Calculated properties

[DD-r2SCANH with spin-orbit coupling] VThO₄Br (Cmcm): DD-r2SCANH minimum direct gap minus fundamental gap = 0.02 eV